First-principles data

wurtzite AlN (P63mc), P on Al's site, charge -1, spin 1/2, about Cs symmetry, nucleus: Al with 4 N at 1.87 to 1.94 Å, 3.09 Å from the atom with the most spin, mean of 2 alike by hybrid DFT (HSE06) (remark: this charge is never the stable one) => e²qQ/h of ²⁷Al 3.88 MHz, asymmetry parameter of the electric-field-gradient (EFG) tensor 0.77, N↑ − N↓ in the atom's Voronoi cell 0.005 electrons, l = 0 projected spin population in the atom's PAW sphere 0.001 electrons, integrated p spin density inside the atomic PAW sphere 0.001 electrons, d-orbital spin population in the atom's PAW sphere 0.001 electrons
sapphire (alumina), vacant O site (Va_O), charge -1, spin 1/2, about C1 symmetry, nucleus: Al with 5 O at 1.83 to 2.05 Å, 3.61 Å from the atom with the most spin by DD-PBE0 on HSE06 geometries (remark: this charge is never the stable one) => e²qQ/h of ²⁷Al -9.40 MHz, N↑ − N↓ in the atom's Voronoi cell 0.212 electrons